Simulation summary

Task: estimate the DFT-r2SCAN result for monoclinic MoB2O6 (space group C2, No. 5).
Answer: NN B–O separation 1.40 angstrom and NN Mo–O separation 1.76 angstrom

Q: What does DFT-r2SCAN give for tetragonal Y3MgPd12 (space group P4/mmm, No. 123)?
A: The NN Mg–Pd separation is 2.77 angstrom, the NN Pd–Pd separation is 2.77 angstrom and the NN Y–Pd separation is 2.88 angstrom.

Q: What does r²SCAN+rVV10 give for triclinic C14H15N5O4 (space group P-1, No. 2)?
A: The NN H–N separation is 1.03 angstrom, the NN C–H separation is 1.08 angstrom, the NN O–N separation is 1.22 angstrom, the NN C–O separation is 1.24 angstrom, the NN C–N separation is 1.29 angstrom and the NN C–C separation is 1.38 angstrom.

Task: estimate the r²SCAN+U+rVV10 result for CsNiIrBr6 (space group P312).
Answer: NN Ir–Br separation 2.49 angstrom, NN Ni–Br separation 2.55 angstrom and NN Cs–Br separation 3.55 angstrom

Q: What does r²SCAN+rVV10 give for triclinic C6H16FeN2O6P2 (space group P-1, No. 2)?
A: The NN H–O separation is 0.98 angstrom, the NN H–C separation is 1.09 angstrom, the NN N–O separation is 1.18 angstrom, the NN N–Fe separation is 1.63 angstrom and the NN C–P separation is 1.84 angstrom.

Q: What does r²SCAN+rVV10 give for AgCu2PdCl6 (space group R-3)?
A: The NN Cu–Cl separation is 2.20 angstrom, the NN Pd–Cl separation is 2.46 angstrom and the NN Ag–Cl separation is 2.66 angstrom.

Q: What does DFT-r2SCAN give for Er2O2S (space group P-3m1)?
A: The NN Er–O separation is 2.23 angstrom and the NN Er–S separation is 2.84 angstrom.

Task: estimate the r²SCAN+rVV10 result for trigonal Nb3SI4Br3 (space group P3m1, No. 156).
Answer: NN Nb–S separation 2.40 angstrom, NN Nb–Br separation 2.56 angstrom and NN Nb–I separation 2.90 angstrom

Task: estimate the DFT-r2SCAN result for orthorhombic BaSr2Ca (space group Pmmm, No. 47).
Answer: NN Sr–Ca separation 4.08 angstrom and NN Ba–Sr separation 4.27 angstrom

Task: estimate the DFT-r2SCAN result for orthorhombic CaCu2AgAl2 (space group Cmmm, No. 65).
Answer: NN Cu–Al separation 2.49 angstrom, NN Ag–Al separation 2.76 angstrom and NN Ca–Al separation 3.08 angstrom

Task: estimate the r²SCAN+rVV10 result for monoclinic Na2Zn2(C2O4)3·2H2O (space group P21/c, No. 14).
Answer: NN H–O separation 0.98 angstrom, NN C–O separation 1.25 angstrom, NN Zn–O separation 2.04 angstrom and NN Na–O separation 2.30 angstrom

Q: What does r²SCAN+rVV10 give for Sn2Se2S (space group Cmc21)?
A: The NN Sn–S separation is 2.70 angstrom and the NN Sn–Se separation is 2.76 angstrom.